{"compound": "alpha-quartz silicon(IV) oxide", "space_group": "P3₂21", "system": "H–P defect pair (Hᵢ–P_Si), spin-polarized, total moment 1 μB at charge state -1 and 0 μB at charge state -2, not the lowest-energy structure but a metastable one at charge state -2", "method": "r²SCAN", "remark": "one charge is never the lowest (negative U); the pair isn't bound at some charges; one vibration describes it poorly; from an extrapolated curve; such values missed their lab check", "SHR in charge state -2, from the geometry of charge state -1": 76}